First-principles data

Calculations on [CuF$_2$(OH)(H$_2$O)$_2$]− in water (square pyramidal, doublet) with B3LYP-D4/C-PCM with 12 explicit outer waters yield a mean bond length from Cu to F of 1.965 Å, a mean bond length from Cu to hydroxide of 1.928 Å, a mean bond length from Cu to water of 2.194 Å, a number of hydrogen bonds donated to the outer waters of 5 and a number of hydrogen bonds accepted from the outer waters of 7.
With B3LYP-D4/C-PCM with 12 explicit outer waters, we obtain for [CuF$_2$(H$_2$O)$_2$]− in water (tetrahedral, spin multiplicity 1) a mean bond length from Cu to F of 2.276 Å, a mean bond length from Cu to water of 2.066 Å, a number of hydrogen bonds donated to the outer waters of 4 and a number of hydrogen bonds accepted from the outer waters of 8.
Calculations on [CuF(H$_2$O)$_5$]+ (solvent: water) (six-coordinate octahedral, total spin 1/2) with B3LYP-D4/C-PCM with 12 explicit outer waters yield a mean bond length from Cu to F of 1.966 Å, a mean bond length from Cu to water of 2.187 Å, a number of hydrogen bonds donated to the outer waters of 10 and a number of hydrogen bonds accepted from the outer waters of 6.